First-principles data

Within HSE06, antiperovskite La3InO (Pm-3m) is found to have a volume of 26.2 Å³ per atom. Ir$_{2}$NiAu$_{2}$ (R$\bar{3}$m) was studied in PBEsol, where its volume equals 14.6 Å³ per atom.